Calculated properties

When InGaAl2O6 [R3, rhombohedral] (R3 configuration, 75% heteroatomic pairs) is calculated with BLYP+D3 (remark: doubtful: it includes the strain energy of another functional's geometry), the energy relative to the R3 order with 25% unlike pairs is 17.29 meV/atom.

We ran r2SCAN on Mg2GeSiO6 [R3] (R3 order with 100% unlike pairs) (remark: doubtful: it includes the strain energy of another functional's geometry) and found that its energy relative to the R3 order with 25% unlike pairs is 87.50 meV/atom.

We ran LDA on In2GaAlS6 [R3] (R3 order with 50% unlike pairs) (remark: doubtful: it includes the strain energy of another functional's geometry) and found that its energy relative to the R3 order with 25% unlike pairs is 9.465 meV/atom.

When ScInGa2O6 [R3, rhombohedral] (R3 configuration, 38% heteroatomic pairs) is calculated with HSE06 (remark: doubtful: it includes the strain energy of another functional's geometry), the energy relative to the R3 order with 25% unlike pairs is 0.857 meV/atom.